Ga₂AlAsN₂ [Pm] was studied in PET-OMat-S (machine-learned potential), where its compression modulus equals 86 GPa.

Within PET-OMat-S (machine-learned potential), Mg2Hg2Se2TeS [Pm] is found to have a compression modulus of 41 GPa.

SrCaZnWO₆ [Pc] was studied in PET-OMAD-S (machine-learned potential), where its compression modulus equals 145 GPa.

MgGeP2 [I-42d] was studied in r²SCAN, where its compression modulus equals 72 GPa.

Within PET-OMat-S (machine-learned potential), NiRu3Si8 [Pm-3m] is found to have a compression modulus of 160 GPa.

BaEuTi₂O₆ [P4/mmm] was studied in MACE-MPA-0 (machine-learned potential), where its compression modulus equals 175 GPa.

Within SevenNet-0 (machine-learned potential), Zn₂SO [P4̄m2] is found to have a compression modulus of 83 GPa.

AlIn₃Sb₃N [R3m] was studied in MACE-MPA-0 (machine-learned potential), where its compression modulus equals 51 GPa.

Within PBEsol, Al5GaN4AsP [P3] is found to have a compression modulus of 134 GPa.

IrNi₃Ge₂Si₂ [Pm] was studied in MACE-MPA-0 (machine-learned potential), where its compression modulus equals 153 GPa.

Cd₃Zn₃Se₃TeS₂ [Cm] was studied in PET-OMat-S (machine-learned potential), where its compression modulus equals 49 GPa.

Li₆Cl₄IBr [Cmmm] was studied in PBEsol, where its compression modulus equals 31 GPa.